r2SCANh gives TiCaO3 [Pbcm] a computed Eg^dir of 3.94 eV, a D_calc of 4.05 g/cm^3 and an energy above the lowest-energy combination of other phases of -28 meV/atom. Measurements on TiCaO3 (orthorhombic perovskite, Pnma) find a smallest direct gap of 3.5 eV (Gamma-Gamma, approximate). Measurements on TiCaO3 (perovskite, Pnma) find a density of 4.01 g/cm³ (from specific gravity).
HSE predicts that Bi4Al2Ba3 [C2/c] has a computed Eg^dir of 0.80 eV, a D_calc of 6.27 g/cm^3 and an energy above the lowest-energy combination of other phases of 19 meV/atom.
HSE predicts that Mg3Si2O5(OH)4 [P31m] has a computed Eg^dir of 6.28 eV.
HSE gives Mg2HgZnTe4 [I-4] a computed Eg^dir of 2.12 eV and a computed SOC-corrected band gap of 1.83 eV.
PBE0 gives Hf3Ca2O8 [C2/m] a computed Eg^dir of 6.74 eV, a computed SOC-corrected band gap of 6.60 eV, a D_calc of 6.71 g/cm^3 and an energy above the lowest-energy combination of other phases of 46 meV/atom.
HSE predicts that Nb3Ta5O12 [R3] has a computed Eg^dir of 1.11 eV, a computed SOC-corrected band gap of 0.98 eV, a D_calc of 8.42 g/cm^3 and an energy above the lowest-energy combination of other phases of -1 meV/atom.
HSE predicts that YGeTaO6 [P312] has a computed Eg^dir of 5.29 eV and a computed SOC-corrected band gap of 5.11 eV.
HSE gives GaNaGeAs2 [R3m] a computed Eg^dir of 0.65 eV.